Simulation summary

[HSE06] WNb3S7Te (space group Pm, #6), at 4.5 GPa: density of electronic states g(E) within roughly 0.4 eV on either side of the Fermi level = 0.389 states/eV per atom
[LDA] chalcopyrite zinc germanium arsenide, at 0.5 GPa: Voigt–Reuss–Hill shear modulus = 42.30 GPa, Young's modulus (Voigt–Reuss–Hill average) = 107.5 GPa, stiffness matrix element C11 = 116.6 GPa, stiffness matrix element C12 = 60.20 GPa, stiffness matrix element C13 = 59.02 GPa
[PBEsol] CrFe2Ni5 (space group I4/mmm, #139), -1% biaxial strain in the (001) plane (remark: doubtful): strain along the (001) plane normal = 1.000 %
[SevenNet-0 (machine-learned potential)] Nd2MnO4 (space group I4/mmm): volume per atom = 14.5 Å³/atom
[MACE-MPA-0 (machine-learned potential)] Sc2Cu6Ge (space group C2/m, #12): volume per atom = 14.8 Å³/atom
[LDA] Ge2BiO3 (space group C2/m): density of electronic states g(E) within roughly 0.4 eV on either side of the Fermi level = 0.199 states/eV per atom
[r2SCAN] nickel titanium austenite: formation energy = -0.33 eV per atom [lab value: formation enthalpy -67 kJ/mol (B2)]
[PET-MAD-S 1.6 (machine-learned potential)] Pb5Ge4Si7 (space group Pm, #6): formation energy = 0.28 eV per atom
[PBEsol] InAl3N2P2 (space group Cmm2, #35), on the lattice of InAl3N2As2: density of electronic states g(E) within roughly 0.2 eV on either side of the Fermi level = 0.207 states/eV per atom
[r2SCAN+rVV10] Lu4AsTe3 (space group Cmmm, #65): density of electronic states g(E) within roughly 0.2 eV on either side of the Fermi level = 0.359 states/eV per atom
[SevenNet-0+D3(BJ) (machine-learned potential)] ZrTiPt2Si2 (space group R3m, #160): K0 = 169 GPa
[PET-OMat-S (machine-learned potential)] HfPd2In (space group P4/mmm), -1.5% uniaxial strain along [100]: min. optical phonon freq. at Γ (imag. as negative) = 78.78 1/cm
[r2SCAN] TlBiCl6 (space group R-3m, #166): formation energy = -0.76 eV per atom
[HSE06] Ag7Ga3 (space group C2/m, #12): computed bandgap energy = 0.00 eV
[rev-vdW-DF2] ReTe2Cl12 (space group P-1), -1.2% uniaxial strain along [001]: net magnetization = 0.20 μB per atom
[HSEsol] Sn3GeSi2 (space group C222): computed bandgap energy = 0.70 eV